HP2-SiS2, Li incorporated on the Si sublattice (site 2 of 3), 1 in every 12 substituted
functional: r²SCAN
energy of substitution: 1.73 eV

TiTaMoRh intermetallic (space group F-43m), Mn incorporated on the Mo sublattice, 1 in every 8 substituted
functional: HSE06
electronic density of states near the Fermi level (within about 0.4 eV): 0.403 states/eV per atom

TiMoCN (space group P6_3mc), neutral Mo-on-Ti antisite, 32-atom cell, chemical potentials of the pure elements
functional: LDA
remark: doubtful: it includes the strain energy of another functional's geometry
E_f: 0.56 eV

RaB2SnO6 (space group R-3), P substituting for O, 1 in 18
functional: HSE06
theoretical max. energy gap near E_F: 2.450 eV
theoretical highest occupied to lowest unoccupied eigenvalue gap: 2.450 eV
M_tot per cell: 1 Bohr magnetons
maximum local spin moment: 0.314 Bohr magnetons

Au3Ag2Zn2 intermetallic (space group C2/m), (001) slab, d_slab = 6.3 Å
functional: optB88-vdW
remark: doubtful
electronic density of states near the Fermi level (within about 0.2 eV): 0.368 states/eV per atom

Ru2CoAg intermetallic (space group P3m1)
functional: AM05
remark: doubtful: it includes the strain energy of another functional's geometry
formation enthalpy: 0.26 eV/atom

CdGeO3 (space group C2/c), (001) surface, 10.5 Å film
functional: LDA
conduction band minimum below the vacuum level: 5.58 eV

platinum aluminum germanide Pt7AlGe2 (space group I4/mmm)
functional: GGA-PBEsol
elastic stiffness c33: 246.8 GPa
elastic stiffness c44: 70.48 GPa
Poisson's ratio (Hill): 0.372
longitudinal wave velocity of the polycrystalline aggregate: 4.306 km/s
transverse wave speed c_T in a polycrystalline solid: 1.945 km/s
elastic-constant Debye temperature T_D: 261.0 K

In2S3 (space group I41/amd), Sb substituting for S (site 1 of 3), 1 in 24
functional: AM05
remark: doubtful: it includes the strain energy of another functional's geometry
energy of substitution: 2.40 eV

K2Y2Si2SeS7 (space group P1)
functional: HSE06
volume: 25.5 Å³ per atom

Ag6InSn intermetallic (space group P-6m2), Ga incorporated on the Sn sublattice, 1 in every 6 substituted
functional: GGA-PBEsol
electronic density of states near the Fermi level (within about 0.4 eV): 0.286 states/eV per atom

BaSrPt2Pb6 intermetallic (space group Amm2)
functional: HSE06
theoretical bandgap energy: 0.00 eV